First-principles data

crystal & symmetry & method & result \\
\hline
hexagonal Sr₂Pd₃Zn & P6₃/mmc, No. 194 & r2SCAN & maximum ρλ over the transport axes 25.2 ×10⁻¹⁶ Ω m² \\
monoclinic NiCr(PO₄)₂ & P2₁/m, No. 11 & r²SCAN+U & spacing between the uppermost valence band and the next one of like spin 0.07 eV \\
monoclinic TlCa₂AcSe₄ & P2/m, No. 10 & HSE06 & calculated smallest direct band-gap energy E_g,dir 1.93 eV; calculated E_g^SOC 1.24 eV; calculated spin-orbit-corrected direct band-gap energy 1.93 eV \\
tetragonal NbRh₂Au & P4/mmm, No. 123 & r2SCAN & orbital-resolved DOS at E_F for Nb 4d (eV⁻¹ per Nb atom) 0.67; orbital-resolved DOS at E_F for Rh 4d (eV⁻¹ per Rh atom) 0.16; orbital-resolved DOS at E_F for Au 5d (eV⁻¹ per Au atom) 0.072 \\
trigonal Rb₃Ag₂PdCl₉ & P3̄m1, No. 164 & r²SCAN+rVV10 & ε_2 at 3 eV excluding the intraband (Drude) term 0.75; ε_2 at 5 eV excluding the intraband (Drude) term 0.51 \\
rhombohedral Ba₂Pt₅Au₁₂ & R3̄m, No. 166 & r2SCAN & average interband ε₂ between 800 and 2500 nm 29 \\
monoclinic BaAgBSe₃ & C2/m, No. 12 & r²SCAN+rVV10 & V_zz(B) 2.52 ×10²¹ V/m²; EFG asymmetry (B) 0.13; magnitude of e²qQ/h at the B site 2.47 MHz; highest B NQR frequency 1.24 MHz \\
ZrSn2 & P6222 & r2SCAN & volume per atom 23 Å³/atom \\